{"compound": "InSb3SeTe5", "space_group": "R3m, #160", "system": "Hg substituting for In, 1 of 4 replaced", "method": "rev-vdW-DF2", "density of states within about 0.4 eV of the Fermi level [states/eV per atom]": 0.237}
{"compound": "Al5As4Sb", "space_group": "Cm, #8", "method": "DFT-HSE06", "calculated widest gap near the Fermi level [eV]": 1.687, "calculated gap between filled and empty levels [eV]": 1.687}
{"compound": "KNCO (11-20) surface", "space_group": "R3m, #160", "system": "8.3 Å slab", "method": "HISS", "calculated band gap [eV]": 6.19}
{"compound": "NbW4S8Se2", "space_group": "Cm", "method": "DFT-HSE06", "density of states within about 0.4 eV of the Fermi level [states/eV per atom]": 0.187}
{"compound": "Na2MnSnO4", "space_group": "P2/m", "system": "neutral O vacancy (next to 1 Mn, 3 Na and 2 Sn), 32-atom cell", "method": "DFT (LDA)", "density of states within about 0.4 eV of the Fermi level [states/eV per atom]": 0.187, "spin polarisation near the Fermi level [%]": 72.64, "net spin moment of the cell [μB]": 18.07, "largest spin moment on one atom [μB]": 4.656}
{"compound": "AlRu4Ta2Ti", "system": "(110) thin film, ~9 Å thick, outermost Al replaced by Ag", "method": "HISS", "work function [eV]": 4.82}
{"compound": "Ca4PdN2", "space_group": "Cmcm", "method": "PET-OMAD-S (machine-learned potential)", "formation energy [eV/atom]": -0.76}
{"compound": "IrFeRuSi (110) surface", "space_group": "F-43m, #216", "system": "6.2 Å slab", "method": "PET-OMat-S (machine-learned potential)", "surface energy [J/m2]": 1.74}
{"compound": "Mn3Fe2Pd2Ni3", "space_group": "P4mm", "system": "Zn substituting for Mn (site 2 of 3), 16.7% Zn", "method": "DFT-r2SCAN", "density of states within about 0.4 eV of the Fermi level [states/eV per atom]": 0.492, "spin polarisation near the Fermi level [%]": -45.82, "net spin moment of the cell [μB]": 36.42, "largest spin moment on one atom [μB]": 3.831}
{"compound": "W2NbB6", "space_group": "R-3m, #166", "method": "DFT-PBEsol", "formation energy [eV/atom]": -0.37}
{"compound": "CaYRh4Sn2", "space_group": "P-6m2", "system": "(11-20) surface, 4.4 Å film", "method": "HSE12", "density of states within about 0.2 eV of the Fermi level [states/eV per atom]": 0.444}
{"compound": "PtTaSe3Te", "space_group": "Cm, #8", "system": "free-standing 2D crystal, number of layers: 3", "method": "rVV10", "density of states within about 0.2 eV of the Fermi level [states/eV per atom]": 0.606}
{"compound": "BSi2P", "space_group": "I-42d", "system": "Sb substituting for P, 1 in 16", "method": "TM", "remark": "doubtful: it includes the strain energy of another functional's geometry", "substitution energy [eV]": 1.84}
{"compound": "Au3Pd", "space_group": "Pmm2, #25", "system": "neutral vacancy on the Au sublattice (site 3 of 3), periodic cell with 32 atoms", "method": "DFT-HSE06", "density of states within about 0.4 eV of the Fermi level [states/eV per atom]": 0.256}
{"compound": "wolframite InTaO4", "space_group": "P2/c", "method": "r²SCANh", "calculated widest gap near the Fermi level [eV]": 5.146, "calculated gap between filled and empty levels [eV]": 5.146}
{"compound": "YBaTeSeH", "space_group": "Pmmm, #47", "method": "LAK", "calculated band gap [eV]": 1.61}
{"compound": "Al5P3As2 (100) surface", "space_group": "C2, #5", "system": "8.8 Å slab", "method": "HISS", "calculated smallest direct gap [eV]": 1.395}
{"compound": "Zn8S5Te3", "space_group": "P3m1, #156", "system": "Hg substituting for Zn (site 6 of 8), 1 of 32 replaced", "method": "optB88-vdW", "remark": "doubtful: it includes the strain energy of another functional's geometry", "substitution energy [eV]": 1.00}
{"compound": "ZnPt8La3", "space_group": "Cm, #8", "system": "neutral vacancy on the La sublattice (next to 1 La, 12 Pt and 3 Zn), periodic cell with 36 atoms", "method": "DFT-PBEsol", "mean outward shift of the defect site's first shell of neighbours [Å]": -0.264, "largest shift of a host atom [Å]": 1.248}
{"compound": "Al3Ag7", "space_group": "Pm, #6", "method": "mBEEF", "remark": "doubtful", "density of states within about 0.4 eV of the Fermi level [states/eV per atom]": 0.241}
{"compound": "Co3FeSc4 (100) surface", "space_group": "I4/mmm, #139", "system": "8.7 Å slab", "method": "r²SCAN+rVV10", "remark": "doubtful: it includes the strain energy of another functional's geometry", "surface energy [J/m2]": 1.78}
{"compound": "Ga2NiRh3 (11-20) surface", "space_group": "P-3m1, #164", "system": "4.2 Å slab", "method": "DFT-HSE06", "net magnetic moment [μB/atom]": 0.33}
{"compound": "AlCo2Si2", "space_group": "P-3m1, #164", "system": "Ir substituting for Al, 1 of 6 replaced", "method": "DFT-r2SCAN", "substitution energy [eV]": 2.28}
{"compound": "Au2Mg2Ba", "space_group": "I4/mmm, #139", "system": "Ag substituting for Au, 1 of 10 replaced", "method": "PET-OMat-S (machine-learned potential)", "substitution energy [eV]": 0.97}
{"compound": "BiLa2Te", "space_group": "R-3m, #166", "method": "DFT-r2SCAN", "lattice constant a [Å]": 4.658, "lattice constant c [Å]": 22.75}
{"compound": "Pt6Cr2B", "space_group": "Fm-3m, #225", "method": "MACE-MPA-0 (machine-learned potential)", "shear modulus (Hill average) [GPa]": 52.86, "Young's modulus (Hill average) [GPa]": 146.7, "elastic constant C11 [GPa]": 302.5, "elastic constant C12 [GPa]": 173.9, "elastic constant C44 [GPa]": 46.37, "Poisson's ratio (Hill average)": 0.387}
{"compound": "Mg2BN2Br", "system": "(010) thin film, ~10 Å thick, outermost B replaced by Al", "method": "HISS", "ionization energy [eV]": 6.08}
{"compound": "Ir5MoTi4 (110) surface", "space_group": "P4/mmm, #123", "system": "4.0 Å slab", "method": "DFT-HSE06", "remark": "doubtful: it includes the strain energy of another functional's geometry", "surface energy [J/m2]": 2.51}
{"compound": "Al3CoRh2", "space_group": "P4/mmm, #123", "system": "neutral vacancy on the Co sublattice, 24-atom host supercell, chemical potentials taken from the elemental phases", "method": "DFT-r2SCAN", "formation energy [eV]": 1.34}
{"compound": "TaSi (001) surface", "space_group": "P213, #198", "system": "10.0 Å slab", "method": "PET-OMat-S (machine-learned potential)", "surface energy [J/m2]": 2.12}
{"compound": "Ti5Co3", "space_group": "P63/mcm", "system": "neutral Ti vacancy (8-fold site), 32-atom cell", "method": "DFT-HSE06", "density of states within about 0.4 eV of the Fermi level [states/eV per atom]": 0.738}
{"compound": "CrNi5", "space_group": "P-62m", "system": "Pd substituting for Ni (next to 3 Cr and 9 Ni), 1 in 30", "method": "DFT-r2SCAN", "substitution energy [eV]": 0.20}